Calculated properties

1. Ag$_2$In$_3$Sn$_4$ (C2/m): r²SCAN mean Bader basin volume (Ag) 20.6 Å³, mean Bader basin volume (In) 25.1 Å³, mean Bader basin volume (Sn) 27.7 Å³